DFT results

When Bi(Se) (site 7 of 10) in ZrSnPt₃Se₁₀ (P3m1, trigonal) (1 in 30) is calculated with r2SCAN+rVV10, the substitution energy is 0.54 eV.

When the (001) face of Ag₃Al (C2/c, monoclinic) (9.4 Å film) is calculated with DFT-HSE06, the theoretical bandgap is 0.00 eV.

We ran DFT-r2SCAN on Pb(Mg) (site 1 of 2) in CaMg₆La (P6̄m2, hexagonal) (1 in 36) and found that its a-axis lattice constant is 7.050 Å, its unit cell dimension c is 5.229 Å, its mean distance between the dopant and its 12 nearest neighbours is 3.404 Å and its lattice volume change on a per-atom basis is 0.124 %.

We ran MACE-MPA-0 (machine-learned potential) on P substituting for S in KScS2 (R-3m) (1 in 14) and found that its substitution energy is 2.35 eV.

We ran DFT-r2SCAN on Sn substituting for In (site 5 of 5) in In5GaAs3Sb3 (Pmm2) (1 in 10) and found that its a-axis lattice constant is 4.458 Å, its unit-cell edge length b is 4.449 Å, its unit cell dimension c is 18.82 Å, its mean distance between the dopant and its 4 nearest neighbours is 2.763 Å and its lattice volume change on a per-atom basis is 1.114 %.

When Ru2PN3 (Pm) is calculated with OFR2, the ΔHf is 0.01 eV/atom.

We ran DFT-r2SCAN on the (010) surface of La6NO5 (C2/m) (16.3 Å film) and found that its mean NN distance is 2.502 Å, its slab thickness between the outermost nuclei is 14.59 Å and its smallest interatomic separation is 2.386 Å.

We ran DFT-r2SCAN on NdRh₂P₂ (P4/nmm, tetragonal) and found that its DOS near EF (about ±0.2 eV) is 0.529 states/eV per atom, its degree of spin polarisation around EF is 4.88 % and its largest local spin magnetic moment μ_spin is 3.127 μB.